1. BeI2 [Ibam], (100) surface: r2SCAN+rVV10 surface energy 0.12 J/m²
2. SiBCP (01-18) surface [R3m]: DFT (r2SCAN) (remark: may be polar) surface energy 2.20 J/m²
3. Rb3Zn4As4I (210) surface [P4/mmm]: DFT (r2SCAN) surface energy 0.37 J/m²
4. GeF2 (012) surface [P2_12_12_1]: r2SCAN+D4 surface energy 0.24 J/m²
5. Rb6ZnTl6Sn6 (11-20) surface [R-3]: DFT (r2SCAN) surface energy 0.19 J/m²
6. GeSi11C12 [Pm], (100) surface: DFT (r2SCAN) surface energy 2.47 J/m²
7. CdGaAlSiAs4 (120) surface [P222_1]: DFT (r2SCAN) surface energy 0.64 J/m²
8. ZnGaAlSiN4 (110) surface [I-4]: DFT (r2SCAN) surface energy 2.30 J/m²
9. MoTc2Si (001) surface [P4/mmm]: DFT-PBEsol surface energy 2.25 J/m²
10. wurtzite BN (21-30) surface: DFT (r2SCAN) surface energy 2.34 J/m²
11. V3CAs [Cmcm], (010) surface: DFT (r2SCAN) surface energy 1.67 J/m²
12. Ta4WAs5 [I41], (312) surface: r2SCAN+rVV10 surface energy 2.14 J/m²
13. Ba2PbTiO6 (112) surface [P4mm]: DFT (r2SCAN) (remark: may be polar) surface energy 1.14 J/m²
14. Cu3As (100) surface [I-43d]: DFT (r2SCAN) surface energy 0.92 J/m²
15. Ca2Cu3Zn8Al6 (10-11) surface [R-3m]: DFT-PBEsol surface energy 1.13 J/m²
16. LuTaC2 [R-3m], (10-14) surface: DFT (r2SCAN) surface energy 1.55 J/m²